Simulation summary

Task: estimate the r2SCAN+rVV10 result for a BaTe(100)/Cs2S3(010) junction.
Answer: interface separation energy 0.30 J/m², minimum interfacial distance 3.34 Å and interface dipole (ID) 1.59 eV

Task: estimate the r2SCAN+rVV10 result for P21/c Ba2TiO4(10-1) on P6222 CrSi2(10-10).
Answer: minimum interfacial distance 1.69 Å

Q: What does r2SCAN+rVV10 with HSE06 band edges give for a LaBi(100) contact on tetragonal HfO2(001) (remark: this method failed a lab check: a barrier's change between two metals on one substrate)?
A: The Schottky barrier to the conduction band is 1.37 eV and the Schottky barrier to the valence band is 4.94 eV.

Task: estimate the HSE06 result for AlAs(100)/ZnSnP2(100), coincidence cell 2 (remark: not checked against measurements).
Answer: VBO (AlAs − ZnSnP2) -0.17 eV and CBO (AlAs − ZnSnP2) 0.09 eV